First-principles data

Crystal & Theory & Nearest-neighbour Sr–F distance [angstrom] \\
\hline
cubic SrF$_2$ & r²SCAN & 2.51 \\